trigonal RbAgMnBr6 (space group P312, No. 149); r2SCAN+U+rVV10; heat of formation -0.89 eV atom⁻¹
trigonal NaCaLaCl6 (space group P-31c, No. 163); r2SCAN+rVV10; heat of formation -2.62 eV atom⁻¹
cubic BaPdSn (space group P2_13, No. 198); r2SCAN meta-GGA; heat of formation -0.81 eV atom⁻¹
tetragonal HfRh4Zn2Si (space group P4/mmm, No. 123); r2SCAN meta-GGA; heat of formation -0.83 eV atom⁻¹
monoclinic SrBe2H6 (space group C2/m, No. 12); r2SCAN meta-GGA; heat of formation -0.33 eV atom⁻¹
tetragonal Pd5SbSe (space group P4/mmm, No. 123); r2SCAN meta-GGA; heat of formation -0.29 eV atom⁻¹
CoInO3 (space group Pnma); r2SCAN+U; heat of formation -1.49 eV atom⁻¹
Ho2Ni3B6 (space group Cmmm); r2SCAN meta-GGA; heat of formation -0.64 eV atom⁻¹
monoclinic Sr2PdScO6 (space group P2_1/c, No. 14); r2SCAN meta-GGA; heat of formation -2.40 eV atom⁻¹
trigonal PtCu4Ga (space group P-3m1, No. 164); r2SCAN meta-GGA; heat of formation -0.17 eV atom⁻¹
monoclinic Ag4Al3 (space group Cm, No. 8); r2SCAN meta-GGA; heat of formation -0.02 eV atom⁻¹
tetragonal Sc4Ir3Ag (space group P4/mmm, No. 123); r2SCAN meta-GGA; heat of formation -0.93 eV atom⁻¹
tetragonal Hf5Mn4Co (space group P4/mmm, No. 123); r2SCAN meta-GGA; heat of formation -0.09 eV atom⁻¹
Ba4LaBi3O12 (space group Im-3m); r2SCAN meta-GGA; heat of formation -2.23 eV atom⁻¹
tetragonal MgZrCo2 (space group P4/mmm, No. 123); r2SCAN meta-GGA; heat of formation -0.11 eV atom⁻¹
monoclinic Sn4SeBr6 (space group Cm, No. 8); r2SCAN+rVV10; heat of formation -0.73 eV atom⁻¹
monoclinic C10H14Cl4N4Zn (space group C2/c, No. 15); r2SCAN+rVV10; heat of formation -0.35 eV atom⁻¹
monoclinic Na2NiRh2S6 (space group C2/m, No. 12); r2SCAN meta-GGA; heat of formation -0.77 eV atom⁻¹
cubic K2NaYF6 (space group Fm-3m, No. 225); r2SCAN meta-GGA; heat of formation -3.56 eV atom⁻¹
YAuOTe (space group Cmme); r2SCAN meta-GGA; heat of formation -1.98 eV atom⁻¹
orthorhombic YMgScS4 (space group Imma, No. 74); r2SCAN meta-GGA; heat of formation -2.12 eV atom⁻¹
orthorhombic RbBeScTe3 (space group Cmcm, No. 63); r2SCAN+rVV10; heat of formation -1.13 eV atom⁻¹
hexagonal Hf3Pt2CuZn3 (space group P-62m, No. 189); r2SCAN meta-GGA; heat of formation -0.70 eV atom⁻¹
orthorhombic NbPd6Cu5 (space group Cmmm, No. 65); r2SCAN meta-GGA; heat of formation -0.22 eV atom⁻¹